Calculated properties

V_O–S complex near the a-SiO2/a-InGaZnO4 interface, model 2, 2.3 Å into the amorphous InGaZnO4 from interface 1 / r2SCAN (remark: one site in one model; shallow levels aren't counted; includes a wider rearrangement of the stack) / equilibrium charge state for EF = E_VBM of a-InGaZnO4 2 e / q at EF = E_CBM of amorphous InGaZnO4 0.00 e
near-interfacial V_O in an amorphous Al2O3/InGaZnO4 bilayer, both layers amorphous, 1.5 Å into the amorphous InGaZnO4 from interface 1, at a site bonded to 1 Ga + 2 In / HISS (remark: one site in one model; shallow levels aren't counted; a nearby site is lower; a lower state of another sort isn't counted; the carrier is trapped on other atoms nearby; a lower structure may be missing) / equilibrium charge state for EF = E_VBM of a-InGaZnO4 2 e / q at EF = E_CBM of amorphous InGaZnO4 0.00 e